Compound & Symmetry & Case & Method & Remark & Average phonon-defect relaxation rate 1/τ at 1.5 THz, mass mismatch only [ns⁻¹] & Average phonon-defect relaxation rate 1/τ at 2 THz, mass mismatch only [ns⁻¹] & Average phonon-defect relaxation rate 1/τ at 3 THz, mass mismatch only [ns⁻¹] & Average phonon-defect relaxation rate 1/τ at 4 THz, mass mismatch only [ns⁻¹] & Average phonon-defect relaxation rate 1/τ at 6 THz, mass mismatch only [ns⁻¹] & Average phonon-defect relaxation rate 1/τ at 8 THz, mass mismatch only [ns⁻¹] \\
\hline
monoclinic HfO2 & P21/c & P on O's site, threefold O site, charge -1, P relaxed off the site, no free-carrier scattering, 1e20 defects/cm³ & r2SCAN + T-matrix and Boltzmann transport & this method missed its lab check on dopants that give free carriers; the host's anharmonic force constants fit less well than usual & 0.0093 & 0.029 & 0.22 & 2.1 & 14 & 27 \\